First-principles data

We ran HSE06 on the As(Hf) defect in monoclinic hafnia (spin magnetic moments of 1 and 0 μB in charge states -2 and -3, respectively) (remark: one charge is never the lowest (negative U); the same atoms are lower as another defect; such barriers missed their lab check, and real ones can be far lower) and found that its classical electron capture barrier at charge -2 from the configuration coordinate diagram is 0.09 eV and its ΔEb for e⁻ capture (Marcus), initial charge state -2 is 0.08 eV.
When the reaction Al(N(CH3)2)(CH3)* → Al(CH3)* + N(CH3)2* on Mo(111) is calculated with harmonic transition-state theory on rev-vdW-DF2 (remark: this method missed its lab check on barriers), the base-10 logarithm of the forward reaction rate constant in s⁻¹ at 200 °C is 8.9, the base-10 logarithm of the forward reaction rate constant in s⁻¹ at 300 °C is 9.7, the base-10 logarithm of the forward reaction rate constant in s⁻¹ at 400 °C is 10.3 and the log10 of the reverse rate constant in s⁻¹ at 300 °C, per site at unit coverages is 9.3.
We ran PBEsol ΔSCF on r2SCAN+rVV10 geometries on a C atom (in CH3; bonded to 3 H, and to Ge of the surface) of reacted GaMe3 (split into C2H6Ga (on Ge) and CH3 (on Ge)) on clean Ge(100)-p(2×2) surface with asymmetric dimers (adsorption density 0.78 nm⁻²) (remark: its lab check passed, but had no case like this; other products may be lower) and found that its EB(C 1s) (adsorbate-free surface E_vac = 0, calibrated to one experimental line) is 288.60 eV.
When antipolar o-ZrO2 (Pbca) containing 6.25% La and 3.12% Si on a cation basis plus compensating V_O on 1.56% of the O sublattice (relaxed lattice parameters and positions (zero stress), one Zr29La2SiO63 SQS, no configurational averaging) is calculated with r2SCAN+rVV10 (remark: not checked against measurements), the shortest edge length of the pseudo-cubic unit cell is 5.078 Å, the intermediate pseudo-cubic cell parameter is 5.131 Å and the longest pseudocubic lattice parameter is 5.271 Å.
When the band of the antisymmetric stretch of H bonded to two Si (one mode per cell) at the reacting site after the step SiH3* → SiH* + H2(g) (at two bonded surface atoms (Ge-SiH3 and Ge-H)) on Si(110) with adsorbed H covering the rest of the surface (1.3 nm² surface cell) is calculated with PBEsol (remark: not checked against measurements; the product may have lower forms; rough, from few k-points), the sum of the two in-plane components of the infrared intensity per cell is 2400 km/mol.
We ran LAK on r2SCAN geometries on an H atom (of a hydroxyl; nearest O at 0.987 and 1.80 Å; its O has Zn at 1.96 Å (which has 5 O), In at 2.14 Å (5 O)) at interstitial H (charge -1; as a hydroxyl; nearest metals Zn at 2.3 Å, In at 2.6 Å, Zn at 2.9 Å, In at 2.9 Å and Ga at 2.9 Å) in low-density amorphous structure of InGaZnO4 at 5.53 grams per cubic centimetre (remark: such values missed their lab check, which had only other elements; a learned potential made the glass; metals trap two of the electrons, and in HSE06 such forms are almost never as stable as charge +1) and found that its C_Q(²H) is 0.227 MHz and its η (EFG) is 0.03.
When dissociative electron attachment to gas-phase TiF4(C2H4) yielding TiF3(C2H4)⁻ + F is calculated with ωB97M-V//ωB97X-D3(BJ) (remark: not checked against measurements), the thermodynamic threshold energy at 0 K is 3.29 eV.
We ran transition-state theory on r2SCAN+rVV10 on the reaction C3H4F3S* → C3H3F3 + S* + H* at a full inhibitor layer of CF3C2H4SH (bound by CF3C2H4SH + NH2* → C3H4SF3* + NH3; 3.4 per nm²) on amorphous Si3N4 film surface with NH2 and NH site densities of 4.3 and 4.3 nm⁻², respectively (surface cell area 1.16 nm²) (remark: this method missed its lab check on layers' densities and losses; its edge-sharing tetrahedra may be unusually reactive; one patch of a glass that a learned potential made; the slab has a lower form) and found that its Arrhenius parameter Ea for the forward rate constant at 250 °C is 1.86 eV, its log₁₀(Af/s⁻¹) at 250 °C is 13.0, its log10 of the forward reaction rate constant in s⁻¹, T = 250 °C is -4.9, its log kb (base 10, backward reaction, s⁻¹) at 250 °C is 3.6, its activation energy from the local Arrhenius slope for gaseous product desorption at 250 °C is 0.40 eV and its base-10 logarithm of the Arrhenius A factor for release of the gaseous product from the surface, in s⁻¹, at 250 °C is 16.1.
We ran r2SCAN+rVV10 on the reaction SiH3Cl → SiH3* + Cl* on dehydrated amorphous SiO2 with 1.4 free OH groups per nm² and strained, exposed Si atoms (surface cell area 1.45 nm²) (remark: this method missed its lab check on barriers; one patch of a glass that a learned potential made; the slab has a lower form) and found that its reaction barrier from the adsorbed state is 0.63 eV and its ETS relative to the separated reactants is 0.14 eV.
We ran B2GP-PLYP-D3(BJ)//ωB97X-D3(BJ) on dissociative electron attachment to gas-phase TeHF yielding TeH⁻ + F (remark: not checked against measurements) and found that its thermodynamic threshold energy at 0 K is 1.38 eV.
We ran LDA on wurtzite AlN with 4.17% Er on the cation sublattice (relaxed lattice parameters and positions (zero stress), one Al46Er2N48 SQS, no configurational averaging) and found that its basal-plane static dielectric constant at fixed strain is 8.36 and its ε∥(0) for E ∥ c at fixed strain is 9.95.
We ran r2SCAN on N(O)–S(O) in ZnO (zinc(II) oxide) (net charge -1 e) (remark: such values missed their lab check, which had only other elements) and found that its initial-state Zn 2p core-level binding energy shift relative to the pristine crystal for an atom 3.6 Å from the defect center (higher value of 2 inequivalent site types at that distance) is -0.30 eV and its initial-state Zn 2p core-level binding energy shift relative to the pristine crystal for an atom 3.7 Å from the defect center is 0.19 eV.
We ran PBEsol on HSE06 geometries on the V(Ge) defect in zinc blende Si0.5Ge0.5 (an ordered alloy, charge -2, spin 1, about D2d symmetry, nucleus: Ge with 4 Si at 2.40 to 2.42 Å, 6.37 Å from the atom with the most spin, mean of 4 alike) (remark: a lower, rearranged state exists; the state is in doubt; the isotropic part lacks core polarization) and found that its ⁷³Ge isotropic HF parameter a is -1.79 MHz and its uniaxial part (A∥ − A_iso)/2 of the Ge-73 hyperfine tensor is -0.44 MHz.
We ran RPBE//r2SCAN+rVV10 on an inhibitor layer of butanal (bound by butanal → C4H7O* + ½ H2) on bare tungsten(110) (surface cell area 1.48 nm²) (remark: r2SCAN+rVV10 missed its lab check on layers' densities and losses) and found that its saturation coverage, until sites run out or further molecules gain over 2.0 eV less than the first is 4.0 molecules per nm².
We ran rev-vdW-DF2 on CH3CH2CH3 adsorbed on the Ir (111) facet and found that its carbon–carbon bond length in the adsorbate is 1.52 Å and its intramolecular C–H bond length of the adsorbed species is 1.14 Å.
We ran rev-vdW-DF2//r2SCAN+rVV10 on HfCl4 adsorbed on a full inhibitor layer of benzotriazole (bound by benzotriazole → C6H4N3* + ½ H2; 4.7 per nm²), less one molecule per cell, on bare copper(111) (surface cell area 1.48 nm²) (remark: not checked against measurements; the inhibitors move aside, over an unknown barrier) and found that its molecular adsorption energy (negative if bound) is -1.07 eV.